Simulation summary

formula	symmetry	system	functional	remark	result
orthorhombic Ta2O5	#59	germanium replacing oxygen (site 1 of 3), 10% Ge-doped	PBEsol	doubtful	net magnetic moment of the simulation cell (spin only) 0.000 μB
monoclinic CaMg2Zn9	#12	(100) surface, film 4.2 angstroms in thickness	PBEsol	-	work function 4.09 eV
triclinic La3SbO3	#2	silicon replacing antimony, 1 of 4 replaced	r2SCAN+D3(BJ)	doubtful	theoretical largest eigenvalue gap in the neighborhood of the Fermi level 0.513 eV
orthorhombic ordered Rb2Al1.5In1.5	#44	-	r2SCAN	doubtful: the cell and its end members may not have kept one structure	mixing energy relative to Rb2In3 and Rb2Al3 in the I4/mmm structure 46.86 meV per atom